Simulation summary

compound & space group & theory & result & expt. \\
\hline
ordered K0.5Rb0.5Au & Fm-3m & PBE & cell length a 8.225 Å; density 6.189 g/cc; mean nearest-neighbour distance 3.562 Å; minimum distance between any two atoms 3.562 Å & - \\
cubic SrF2 & Fm-3m & r²SCAN & cell length a 5.797 Å; density 4.283 g/cc; mean nearest-neighbour distance 2.510 Å; average distance between F and its 4 nearest neighbours 2.510 Å & a = 5.792 Å (cubic), density = 4.24 g/cm³ (293 K) \\
MnP-type molybdenum monoarsenide & - & PBE & cell length a 6.043 Å; cell parameter along the b axis 3.380 Å; unit-cell parameter c 6.433 Å; density 8.639 g/cc; mean nearest-neighbour distance 2.547 Å; minimum distance between any two atoms 2.547 Å & - \\
CsCl-type RhY & - & PBEsol & cell length a 3.386 Å; density 8.207 g/cc; mean nearest-neighbour distance 2.932 Å; minimum distance between any two atoms 2.932 Å & a = 3.41 Å (CsCl type, 298 K) \\